First-principles data

## α-alumina (R-3c), carbon–yttrium defect pair (C_O–Y_Al), charge +3, spin 1/2, about C1 symmetry, nucleus: O with 4 Al at 1.84 to 2.00 Å, 2.57 Å from the atom with the most spin
PBEsol on HSE06 geometries results
a_iso(¹⁷O): -7.18 MHz
anisotropic part b of the ¹⁷O hyperfine interaction (A∥ = a_iso + 2b): -6.10 MHz
¹⁷O C_Q: 2.62 MHz
Voronoi spin population of the atom: 0.036 electrons

## ferroelectric orthorhombic hafnium oxide, tungsten-on-hafnium substitution (W_Hf), charge -2, spin 1, about C1 symmetry, nucleus: O with 3 Hf at 2.02 to 2.76 Å and 1 W at 2.09 Å, 2.09 Å from the atom with the most spin
r²SCAN on HSE06 geometries results
remark: this charge is never the stable one; the electron may be partly the host's own; in a test radical the isotropic part was over 25% off the all-electron value
a_iso(¹⁷O): -1.54 MHz
anisotropic part b of the ¹⁷O hyperfine interaction (A∥ = a_iso + 2b): 2.32 MHz

## monoclinic ZrO2 (P21/c), N on O's site next to N on O's site, charge +3, spin 1/2, on the O site with 3 Zr at a mean 2.09 Å and the O site with 3 Zr at a mean 2.09 Å, about C1 symmetry, nucleus: O with 4 Zr at 2.15 to 2.26 Å, 2.63 Å from the atom with the most spin
PBEsol on HSE06 geometries results
a_iso(¹⁷O): -2.46 MHz
anisotropic part b of the ¹⁷O hyperfine interaction (A∥ = a_iso + 2b): -1.31 MHz
¹⁷O C_Q: -0.87 MHz
Voronoi spin population of the atom: 0.011 electrons

## HZO (Pc), chromium-on-hafnium substitution (Cr_Hf), polar orthorhombic phase, Hf and Zr in alternate (001) planes, charge 0, spin 1, about C1 symmetry, nucleus: O with 1 Cr at 1.87 Å and 2 Zr at 2.08 to 2.21 Å, 1.87 Å from the atom with the most spin
DD-PBE0 on HSE06 geometries results
a_iso(¹⁷O): 3.03 MHz
anisotropic part b of the ¹⁷O hyperfine interaction (A∥ = a_iso + 2b): -4.21 MHz
¹⁷O C_Q: -4.20 MHz
Voronoi spin population of the atom: -0.007 electrons

## rutile GeO2 (P42/mnm), Sc on Ge's site, charge 0, spin 1/2, about Cs symmetry, nucleus: O with 2 Ge at 1.95 to 1.97 Å and 1 Sc at 2.16 Å, with the most spin
r²SCAN on HSE06 geometries results
remark: in a test radical the isotropic part was over 25% off the all-electron value
a_iso(¹⁷O): -53.1 MHz
anisotropic part b of the ¹⁷O hyperfine interaction (A∥ = a_iso + 2b): -69.5 MHz

## α-quartz SiO2 (P3221), Al on Si's site next to Hf on Si's site, charge 0, spin 1/2, about C1 symmetry, nucleus: O with 1 Al at 1.79 Å and 1 Hf at 2.01 Å, with the most spin
hybrid DFT (HSE06) results
remark: HSE06, which gave the structure, may spread the hole too far
a_iso(¹⁷O): -45.3 MHz
anisotropic part b of the ¹⁷O hyperfine interaction (A∥ = a_iso + 2b): -101 MHz
¹⁷O C_Q: -11.9 MHz
η: 0.15
Voronoi spin population of the atom: 0.674 electrons
l = 0 projected spin population in the atom's PAW sphere: 0.010 electrons

## B1 magnesium oxide, nitrogen–titanium defect pair (N_O–Ti_Mg), charge +2, spin 1/2, about C2v symmetry, nucleus: O with 6 Mg at 2.05 to 2.11 Å, 3.05 Å from the atom with the most spin, mean of 4 alike
r²SCAN on HSE06 geometries results
remark: in a test radical the isotropic part was over 25% off the all-electron value
a_iso(¹⁷O): -0.50 MHz
anisotropic part b of the ¹⁷O hyperfine interaction (A∥ = a_iso + 2b): -1.69 MHz

## wurtzite zinc oxide, iridium-on-zinc substitution (Ir_Zn), charge +2, spin 1/2, about Cs symmetry, nucleus: O with 1 Ir at 1.92 Å and 3 Zn at 2.03 to 2.11 Å, 1.92 Å from the atom with the most spin
PBEsol on HSE06 geometries results
remark: sensitive to the k-mesh
a_iso(¹⁷O): -6.04 MHz
anisotropic part b of the ¹⁷O hyperfine interaction (A∥ = a_iso + 2b): -11.9 MHz
¹⁷O C_Q: 5.44 MHz
Voronoi spin population of the atom: 0.069 electrons

## zircon (ZrSiO4), phosphorus–phosphorus defect pair (P_Si–P_Si), charge +1, spin 1/2, about Cs symmetry, nucleus: O with 1 P at 1.55 Å and 2 Zr at 2.24 to 2.33 Å, 4.37 Å from the atom with the most spin, mean of 2 alike
hybrid DFT (HSE06) results
remark: this charge is never the stable one
a_iso(¹⁷O): -2.66 MHz
anisotropic part b of the ¹⁷O hyperfine interaction (A∥ = a_iso + 2b): -0.19 MHz
¹⁷O C_Q: -5.48 MHz
η: 0.37
Voronoi spin population of the atom: 0.001 electrons